Compound	Symmetry	Case	Method	Remark	Result
NiB₂O₄ (nickel metaborate)	C2/c	-	optB88-vdW	not the ground state	largest spin moment on one atom 1.610 μB
intermetallic Ca₆PdBi₂	-	(101̄0) surface slab, around 7 Å in thickness, indices relative to the ordered structure's axes, outermost Ca exchanged for Mg	PBEsol	-	work function 3.9 eV
MnHfSb₂ (manganese hafnium antimonide)	P3̄m1	(101̄0) surface, 13.7 Å thick	r2SCAN	-	magnetic moment 1.0 μB/atom
K₂HgSnSe₄ (potassium mercury tin selenide)	I4̄2m	neutral V_Hg, 32-atom host supercell	r2SCAN	-	net spin moment of the cell 2 μB; largest spin moment on one atom 0.325 μB
Sn₃S₂Se₄	-	two-dimensional (2D) nanosheet	LDA	-	ionization potential 6.2 eV
Mg₂Sn₂GeO₈	C2	-	rigid-ion Morse (force field)	-	bulk modulus 130 GPa
intermetallic WRu₄Al₃	I4/mmm	neutral Al_W, 32-atom host supercell	OFR2	-	density of states within about 0.4 eV of the Fermi level 0.488 states/eV per atom
intermetallic TaRu₂Rh	P4/mmm	neutral V_Ta, 32-atom host supercell	r2SCAN	-	mean outward shift of the defect site's first shell of neighbours -0.057 Å; largest shift of a host atom 0.080 Å
Y₂CrMnO₆ (yttrium chromium manganese oxide)	P2₁/c	neutral Cr_Y, 40-atom supercell, referenced to the pure elements	HSE06	not the ground state; doubtful: it includes the strain energy of another functional's geometry	formation energy 5.2 eV
GeTe	-	As substituting for Te (2-fold site) in a sheet, 1 in 16	rev-vdW-DF2	doubtful: it includes the strain energy of another functional's geometry	substitution energy 0.8 eV
Y₆GaTe₅ (yttrium gallium telluride)	C2/m	-	r2SCAN	-	density of states within about 0.4 eV of the Fermi level 0.418 states/eV per atom
Ba₃InSe₄Cl	I4/mcm	neutral V_Cl, 36-atom host supercell	r2SCAN	doubtful: the cell's symmetry or starting geometry may have kept it from a lower structure	mean outward shift of the defect site's first shell of neighbours 0.141 Å; largest shift of a host atom 0.209 Å
SrTiF₆ (strontium hexafluorotitanate)	R3̄m	(112̄0) surface, 10.7 Å thick	HISS	-	theoretical smallest direct gap 7.537 eV
ordered Ga₀.₅In₀.₅As(1 1 0)	Pmc2₁	7.2 Å thick	sX-LDA	doubtful: it includes the strain energy of another functional's geometry	surface energy 0.6 J/m2
intermetallic CaLa₂Zn₃	P4/mmm	-	r²SCAN+D3(BJ)	-	volume 25 Å³/atom
CdCo₂F₆ (cadmium cobalt fluoride)	P3̄1m	-	LDA+U	-	largest spin moment on one atom 2.748 μB